Simulation summary

r²SCAN+rVV10 run on polar orthorhombic HfO2 (space group 29) with a cation-site Ti fraction of 12.5%, (111) film at 0% biaxial strain, one quasi-random Hf28Ti4O64 cell, uniform polarization reversal through the tetragonal structure (remark: the tetragonal structure is distorted) finished: mean anion–cation relative displacement = 0.565 angstrom, effective anion charge averaged over the switching path = -1.96 e